Calculated properties

Formula  Space group  System  Method  Result  lab value
BeB3  No. 215  without spin polarization  DFT (PBE)  compression modulus 208 GPa  -
bismuth phosphate (BiPO4)  No. 88  -  DFT (PBE)  ΔE_f -1.85 eV/atom  BiPO4 (monoclinic, P21/c): formation enthalpy -1173 kJ/mol
Y4Th3Te12  No. 12  -  r2SCAN+rVV10  V/N 37.1 Å³ per atom  -
iron vanadate (FeVO4)  No. 20  -  r2SCAN+U  current spin polarization along the optimal direction 0.0 %; maximal altermagnetic spin-splitting energy 0.00 eV; average altermagnetic spin splitting 0.000 eV; energy of the lowest non-altermagnetic order relative to the lowest altermagnetic order -2.3 meV per magnetic atom  -
SrCa(SO4)2  No. 38  start: r²SCAN  G0W0@r2SCAN  minimum direct band gap E_g (G0W0 on r2SCAN) 9.88 eV; direct QP gap minus fundamental QP gap (G_0W_0 from r2SCAN) 0.41 eV  -
calcium peroxide (CaO2)  No. 62  -  r2SCAN meta-GGA  ΔE_f -2.13 eV/atom  CaO2 (C11, I4/mmm): formation enthalpy -652.7 kJ/mol, or -2.255 eV/atom (298.15 K)
K17Pb2  No. 12  -  r2SCAN meta-GGA  V/N 69.6 Å³ per atom  -
Cs3K2NaSb2  No. 31  -  DFT (PBE)  V/N 47.8 Å³ per atom  -
HfTaCo2  No. 225  -  DFT (PBEsol)  V/N 14.5 Å³ per atom  -
Mn4FePt5  P4/mmm  -  r2SCAN meta-GGA  largest atom-resolved magnetic moment 4.04 μB; μ_0M 0.00 T; absolute value of the spin polarization at E_F 0.0 %; min(E_non-FM) − E_FM -172 meV per magnetic atom  -
GaVMo2O6  No. 148  -  the learned potential PET-OMATPES, at its own relaxed structure and not DFT's  MLIP-relaxed volume 10.27 Å³ per atom; E_f (MLIP energies, MLIP-relaxed geometries) -2.009 eV/atom; ML-potential decomposition energy (negative if stable, all structures relaxed with the same potential) 92 meV per atom  -
EuFe2Ge2  No. 139  -  r2SCAN meta-GGA  net magnetic moment μ 0.26 μ_B/atom  -
RbFeOBr2  No. 57  -  r2SCAN+rVV10  V/N 25.6 Å³ per atom  -
Ti3O2F5  No. 71  -  r2SCAN meta-GGA  ΔE_f -3.45 eV/atom  -
ScCoH6  No. 166  -  r2SCAN meta-GGA  ΔE_f -0.22 eV/atom  -
NbSeBr3  P2/c  -  r2SCAN+D4  ΔE_f -1.00 eV/atom  -